| formula | symmetry | system | theory | ΔE vs. the undeformed cell [meV per atom] | half-trace of the in-plane stress tensor (compression negative) [GPa] |
|---|---|---|---|---|---|
| Al<sub>2</sub>Ga<sub>2</sub>PAs<sub>3</sub> | Fmm2, #42 | -0.75% isotropic strain within the (001) plane | GFN1-xTB (tight binding) | 0.709 | -0.686 |